IrSi (Pnma), interstitial Ir
functional: PBEsol
remark: not checked against measurements; the perfect crystal would probably distort at 0 K; the crystal distorts easily, so it may depend on the cell; may not be converged with the cell's size
effective formation energy (stoichiometric crystal at 300 °C): 1.85 eV

Pd adatom on a Fe<sub>2</sub>P-type Pd<sub>2</sub>Si(10-10) surface terminated by both Pd and Si atoms, ideal bulk truncation, energetically most favorable termination
functional: PBEsol
remark: not checked against measurements; the crystal distorts easily, so it may depend on the cell
effective formation energy (against the bulk, stoichiometric crystal at 300 °C): 0.30 eV

the Al vacancy on Al-terminated A15 Mo3Al(210), ideal cut, lowest-energy termination
functional: RPBE
remark: not checked against measurements; this ideal face wouldn't be stable in equilibrium
effective formation energy (against the bulk, stoichiometric crystal at 300 °C): 1.06 eV

Al adatom on Al-terminated L12 Al3Sc(110), ideal bulk truncation, energetically most favorable termination
functional: PBEsol
remark: not checked against measurements
effective formation energy (against the bulk, stoichiometric crystal at 300 °C): 0.22 eV

intermetallic Zr<sub>4</sub>Al<sub>3</sub> (P6/mmm), V_Zr–V_Al complex
functional: PBEsol
remark: the same calculation in r2SCAN missed its lab check on diffusion in compounds
effective formation energy (stoichiometric crystal at 300 °C): 4.14 eV

silicon adatom on a (110)-oriented, Si-terminated surface of CrB-structure YSi, ideal bulk truncation, energetically most favorable termination
functional: RPBE
remark: not checked against measurements; uses lower magnetic states in which it wasn't relaxed; this ideal face wouldn't be stable in equilibrium
effective formation energy (against the bulk, stoichiometric crystal at 300 °C): 0.51 eV

silicon adatom on a (101)-oriented, Si-terminated surface of MnP-structure NiSi, top atoms rearranged into the most stable geometry found in the bulk-terminated surface cell
functional: PBEsol
remark: not checked against measurements; this form of the face wouldn't be stable in equilibrium
effective formation energy (against the bulk, stoichiometric crystal at 300 °C): -0.31 eV

intermetallic Al<sub>2</sub>Ti (Cmmm), Ti–vacancy pair on the Al sublattice, with lattice parameters ordered a < b
functional: PBEsol
remark: the same calculation in r2SCAN missed its lab check on diffusion in compounds
effective formation energy (stoichiometric crystal at 300 °C): 2.73 eV